Computed values

With PBE, we obtain for Ga4GeS8(110) surface (C2/m) (7.0 Å film) (remark: doubtful: the cells may differ in a second way, such as a distortion that only some of them made, so their differences needn't come from the stated change) an ionization energy of 6.4 eV.

Calculations on a sheet of NbSe2 (P63/mmc) (3 layers) with LDA yield a density of states within about 0.2 eV of the Fermi level of 0.854 states/eV per atom.

Calculations on In3GaSe3S (Pm) with PBE+D3(BJ) yield a volume of 27 Å³ per atom.

With PBEsol, we obtain for L12 MnNi3(111) surface (Pm-3m) (4.0 Å film) a magnetic moment of 1.4 μB per atom.

With PBE, we obtain for a neutral W-on-Hf antisite in HfWN2 (P-6m2) (36-atom cell) a density of states within about 0.4 eV of the Fermi level of 0.253 states/eV per atom.

Calculations on W2Mo3(001) surface (C2/m) (8.1 Å film) with PBEsol yield a density of states within about 0.2 eV of the Fermi level of 0.910 states/eV per atom.

Calculations on CoNi2Si6 (Immm) with LDA yield a lattice constant a of 3.759 Å, a lattice constant b of 5.321 Å, a lattice constant c of 11.26 Å, a density of 5.084 g/cm³, a mean distance to the nearest neighbour of 2.290 Å and a shortest distance between two atoms of 2.283 Å.

With PBEsol, we obtain for a neutral tin vacancy defect in SnSiO4 (I41/amd) (36-atom cell, from the pure elements) (remark: doubtful: it includes the strain energy of another functional's geometry) a formation energy of 11.7 eV.

With PBEsol, we obtain for Zr2Ag(001) surface (I4/mmm) (6.0 Å film) a density of states within about 0.2 eV of the Fermi level of 1.782 states/eV per atom.

Calculations on Ti2NiSn(100) surface (Ama2) (9.1 Å film) with PBE yield a surface energy of 1.2 J/m².

Calculations on a lead-on-scandium substitution (next to 4 S and 2 Se) in a sheet of Sc4S3Se3 (1 in 8) with PBE (remark: doubtful) yield a net spin moment of the cell of 0.109 μB and a largest spin moment on one atom of 0.016 μB.

With rev-vdW-DF2, we obtain for WMoSeTe3 (Pm) a formation energy of -0.3 eV per atom.

Calculations on a boron-on-silicon substitution (site 1 of 5) in CSi5 (P-6m2) (10% B) with r²SCAN yield a density of states within about 0.4 eV of the Fermi level of 0.130 states/eV per atom.

With PET-MAD-S 1.6 (machine-learned potential), we obtain for LiAgF2(100) surface (Pmn21) (4.7 Å film) a surface energy of 0.5 J/m².

Calculations on a neutral antimony vacancy defect (site 2 of 3) in BiSb3S2Te4 (Cm) (30-atom cell) with PBE+D3(BJ) yield a mean outward shift of the defect site's first shell of neighbours of -0.137 Å and a largest shift of a host atom of 0.226 Å.

Calculations on Li2GaPTe (P4/mmm) with LAK (remark: doubtful) yield a density of states within about 0.4 eV of the Fermi level of 0.180 states/eV per atom.